DFT results

At the PBE+D3(BJ) level, Zn3Hg2S4Se [R3m, #160] shows a m_h* (harmonic average over directions) of 0.232 mₑ.
At the SCAN level, a sheet of HfPt2S6 [P-31m] (1 layer) shows a m_h* (harmonic average over directions) of 2.256 mₑ.
At the GGA-PBE level, AuAg3As4O12 [C2, #5] (remark: doubtful) shows a m_h* (harmonic average over directions) of 5.291 mₑ.
According to GLLB-SC, BiTlSeTe [R3m, #160] has a m_h* (harmonic average over directions) of 0.117 mₑ.
According to GGA-PBEsol, ZnCdMg2O4 [R-3m, #166] (remark: doubtful) has a m_h* (harmonic average over directions) of 1.074 mₑ.
At the SCAN level, SnGeSi2O8 [P1, #1] (remark: doubtful) shows a m_h* (harmonic average over directions) of 3.175 mₑ.
At the TASK level, HgZnCd4Be2Se8 [Cm, #8] shows a m_h* (harmonic average over directions) of 0.420 mₑ.
According to PBE+D3(BJ), Al2Ga3As4P [Cm, #8] has a m_h* (harmonic average over directions) of 0.172 mₑ and an energy of mixing ΔE_mix (reference states: Ga3Al2P5 and Ga3Al2As5, both in space group Cm) of 5.422 meV per atom.